Computed values

harmonic transition-state theory on r2SCAN+rVV10//rev-vdW-DF2 gives the elementary step BH* → B* + H* on Cl/Mo(110) (Cl precoverage 8.9 nm⁻²) (1.12 nm² cell) (remark: the same calculation in rev-vdW-DF2 missed its lab check on clean surfaces' barriers; the surface itself rearranges; the layer rearranges into a higher form than its reference, and a lower one may exist; an adsorbed atom has sunk below the surface; the barrier may be too high, as the path starts above the reactants' lowest state) a log10 of the backward rate constant in s⁻¹ (300 °C, per site at unit coverages) of 9.0. harmonic transition-state theory on rev-vdW-DF2 predicts that the loss of one O atom from adsorbed HCOOH to the Ru(0001) surface, leaving CHOH* and O*, at a CO precoverage of 5.9 per nm² (1.02 nm² cell) (remark: this method missed its lab check on clean surfaces' barriers; an adsorbed state may be short-lived) has a log10 of the backward rate constant in s⁻¹ (300 °C, per site at unit coverages) of 0.6. harmonic transition-state theory on RPBE//rev-vdW-DF2 gives the reaction MoO2Br2* + Si* → MoO2Br* + SiBr* on Si-terminated tetragonal MoSi2(112) precovered with 12.1 O per nm² (1.24 nm² cell) (remark: the surface itself rearranges; the layer has a lower arrangement that the search missed; the barrier may be too high, as the path starts above the reactants' lowest state; the saddle has no imaginary mode on a rigid slab; the layer rearranges into a higher form than its reference, and a lower one may exist; may include a further rebuilding of the surface) a log10 of the backward rate constant in s⁻¹ (300 °C, per site at unit coverages) of -18.5.